Simulation summary

Compound & System & Method & Remark & Segregation energy from the same sort of site in bulk CuAl2 (negative if bound) (most stable site) [eV] \\
\hline
Cl substituting for Al at the Σ5 (310)[001] symmetric tilt grain boundary in θ-CuAl2 & solute concentration per unit boundary area: 1.1 nm⁻² & DFT-PBEsol & not checked against measurements; may include another fault beside the boundary & -1.40 \\